| Formula | Symmetry | Case | Functional | Remark | Result |
|---|---|---|---|---|---|
| tetragonal Pt2YGe2 | P4/nmm | - | DFT-HSE06 | - | DOS within ~0.4 eV of E_F 0.419 states/eV per atom |
| ZrTa2Pt2Se10 | P3m1 | - | HSE06+D3(BJ) | - | DOS within ~0.4 eV of E_F 0.234 states/eV per atom |
| WC-type MoN | P-6m2 | Sc substituting for Mo, 5.56% Sc | DFT-HSE06 | - | DOS within ~0.4 eV of E_F 0.421 states/eV per atom |
| monoclinic Zr4N3 | C2/m | v_N⁰ (site 2 of 2), periodic cell with 42 atoms | SOGGA11 | - | DOS within ~0.4 eV of E_F 0.421 states/eV per atom |
| orthorhombic In3CuLa | Fmm2 | - | vdW-DF-cx | - | DOS within ~0.4 eV of E_F 0.356 states/eV per atom |
| orthorhombic GaIn3N2As2 | Cmm2 | v_N⁰, periodic cell with 32 atoms | DFT-r2SCAN | - | DOS within ~0.4 eV of E_F 0.140 states/eV per atom |
| tetragonal Pt3IrLa2Si4 | P-4m2 | - | r2SCAN-L | - | DOS within ~0.4 eV of E_F 0.484 states/eV per atom |
| Nb5Mo3 | P4/mmm | neutral Nb vacancy (site 2 of 3), 32-atom cell | DFT-PBEsol | - | DOS within ~0.4 eV of E_F 0.905 states/eV per atom |
| monoclinic Al8Ag3Y3 | C2/m | Ge_Al (5-fold site), 1 of 16 replaced | BEEF-vdW | - | DOS within ~0.4 eV of E_F 0.388 states/eV per atom |
| rhombohedral Pd20Te7 | R-3 | S_Te (12-fold site), 1 of 14 replaced | DFT-r2SCAN | - | DOS within ~0.4 eV of E_F 0.432 states/eV per atom |
| hexagonal BiAu3Ca2 | P6/mmm | Mg_Ca (next to 8 Au, 4 Bi and 2 Ca), doped with 25% magnesium | DFT-PBEsol | doubtful | DOS within ~0.4 eV of E_F 0.337 states/eV per atom |
| BaRh6Ge4 | P-6m2 | neutral Rh vacancy (12-fold site), 33-atom cell | SOGGA | - | DOS within ~0.4 eV of E_F 0.424 states/eV per atom |
| tetragonal Ni2Pd2GeSi | P4mm | Fe_Ni, 1 of 8 replaced | DFT-HSE06 | - | DOS within ~0.4 eV of E_F 0.199 states/eV per atom |
| hexagonal Rh3La2Ge | P63/mmc | - | DFT-r2SCAN | - | DOS within ~0.4 eV of E_F 0.639 states/eV per atom |
| monoclinic Ru3W3NbTa5 | Pm | Ta_Ru⁰ (site 3 of 3), periodic cell with 24 atoms | DFT-PBEsol | - | DOS within ~0.4 eV of E_F 0.486 states/eV per atom |
| ZnV2O4 | P3m1 | neutral O interstitial, 42-atom cell | PBEsol+SOC | - | DOS within ~0.4 eV of E_F 0.527 states/eV per atom; net spin magnetisation per cell 19.99 μB; largest atomic spin magnetic moment 1.857 μB; largest orbital moment magnitude on any atom 0.045 μB |
| cubic InAgScY | F-43m | - | HSEsol | - | DOS within ~0.4 eV of E_F 0.531 states/eV per atom |
| Ir2Si | Pnma | Ge substituting for Si, 1 in 8 | DFT-PBEsol | - | DOS within ~0.4 eV of E_F 0.485 states/eV per atom |
| V2CS | R-3m | I substituting for S, 1 in 7 | DFT-r2SCAN | - | DOS within ~0.4 eV of E_F 0.636 states/eV per atom |
| monoclinic Ca5Sr2Ba5 | C2/m | v_Sr⁰, periodic cell with 36 atoms | DFT-HSE06 | - | DOS within ~0.4 eV of E_F 1.244 states/eV per atom |
| monoclinic Sn4Si4CGe7 | Pm | v_Sn⁰ (site 2 of 4), periodic cell with 32 atoms | DFT-HSE06 | - | DOS within ~0.4 eV of E_F 0.186 states/eV per atom |
| trigonal Fe3CrSb4 | P-3m1 | - | DFT-PBEsol | - | DOS within ~0.4 eV of E_F 0.962 states/eV per atom; spin polarization ratio near the Fermi energy -17.10 %; largest atomic spin magnetic moment 2.580 μB |
| UIr2Si2 | I4/mmm | Hf substituting for U, 1 in 6 | DFT (LDA) | - | DOS within ~0.4 eV of E_F 1.310 states/eV per atom; spin polarization ratio near the Fermi energy 13.16 %; net spin magnetisation per cell 2.392 μB; largest atomic spin magnetic moment 1.642 μB |
| La2Y2Sn2O | I4/mmm | neutral O interstitial, 35-atom cell | DFT-PBEsol | - | DOS within ~0.4 eV of E_F 0.691 states/eV per atom |
| hexagonal Zn3Mg5 | P63/mcm | He_i⁰, periodic cell with 32 atoms | DFT-r2SCAN | - | DOS within ~0.4 eV of E_F 0.311 states/eV per atom |
| NiAs-type titanium monoselenide | P63/mmc | Sb_Ti, 1 of 18 replaced | OFR2 | - | DOS within ~0.4 eV of E_F 0.782 states/eV per atom |
| rhombohedral RhIr | R-3m | v_Ir⁰, periodic cell with 32 atoms | DFT-HSE06 | - | DOS within ~0.4 eV of E_F 0.801 states/eV per atom |
| rhombohedral RhIr2RuLa6 | R3 | Rh_i⁰, periodic cell with 30 atoms | TASK | - | DOS within ~0.4 eV of E_F 0.449 states/eV per atom |
| orthorhombic Y3Si4 | Cmcm | - | DFT (LDA) | - | DOS within ~0.4 eV of E_F 0.388 states/eV per atom |
| cubic InPd3 | Pm-3m | vanadium at the In position, 1 of 8 replaced | HISS | - | DOS within ~0.4 eV of E_F 0.380 states/eV per atom |
| trigonal GaCrTaC | P-3m1 | Ge_C (next to 6 Cr), 1 of 8 replaced | DFT-r2SCAN | doubtful: the cells may be in different spin or electronic states, so their differences needn't come from the stated change | DOS within ~0.4 eV of E_F 0.474 states/eV per atom |
| YScSe2 | R3m | neutral Y vacancy, 28-atom cell | r2SCAN+SOC | - | DOS within ~0.4 eV of E_F 0.407 states/eV per atom |